Simulation summary

G0W0@ωB97X-D3(BJ)//ωB97X-D3(BJ) predicts that gaseous GaBr3(NCMe) (name: (acetonitrile)tribromogallium) (remark: not checked against measurements) has a BE of occupied level 2 (levels counted from the highest, degeneracies grouped) of 10.2 eV, a BE of occupied level 3 (levels counted from the highest, degeneracies grouped) of 10.4 eV, a BE of occupied level 4 (levels counted from the highest, degeneracies grouped) of 10.6 eV, a BE of occupied level 5 (levels counted from the highest, degeneracies grouped) of 11.7 eV, a BE of occupied level 6 (levels counted from the highest, degeneracies grouped) of 13.7 eV and a BE of occupied level 7 (levels counted from the highest, degeneracies grouped) of 14.7 eV.

G0W0@ωB97X-D3(BJ)//ωB97X-D3(BJ) gives gaseous ZnH(NEtMe) (name: (ethylmethylamido)hydridozinc) (remark: not checked against measurements) a BE of occupied level 2 (levels counted from the highest, degeneracies grouped) of 10.8 eV, a BE of occupied level 3 (levels counted from the highest, degeneracies grouped) of 12.0 eV, a BE of occupied level 4 (levels counted from the highest, degeneracies grouped) of 12.5 eV, a BE of occupied level 5 (levels counted from the highest, degeneracies grouped) of 12.7 eV, a BE of occupied level 6 (levels counted from the highest, degeneracies grouped) of 13.4 eV and a BE of occupied level 7 (levels counted from the highest, degeneracies grouped) of 14.3 eV.

G0W0@ωB97X-D3(BJ)//ωB97X-D3(BJ) predicts that gaseous Zn(NHtBu)2 (name: bis(tert-butylamido)zinc) (remark: not checked against measurements) has a BE of occupied level 2 (levels counted from the highest, degeneracies grouped) of 10.8 eV, a BE of occupied level 3 (levels counted from the highest, degeneracies grouped) of 11.4 eV, a BE of occupied level 4 (levels counted from the highest, degeneracies grouped) of 11.9 eV, a BE of occupied level 5 (levels counted from the highest, degeneracies grouped) of 12.1 eV, a BE of occupied level 6 (levels counted from the highest, degeneracies grouped) of 12.9 eV and a BE of occupied level 7 (levels counted from the highest, degeneracies grouped) of 12.9 eV.